Formula	Case	Method	Result
DMA on the clean ZrN(100) surface	intact molecule, surface coverage 0.73 nm^-2	r2SCAN+rVV10	shortest bond from adsorbate N to surface Zr 2.48 Å; largest change in C-N bond length on adsorption 0.017 Å
NH2 adsorbed on hydroxylated monoclinic ZrO2(-111), with 2.3 terminal OH, 2.3 bridging OH and 2.3 H2O per nm²	coverage 0.75 per nm², intact	r2SCAN+rVV10	shortest bond from adsorbate N to surface Zr 2.34 Å; largest change in N-H bond length on adsorption -0.006 Å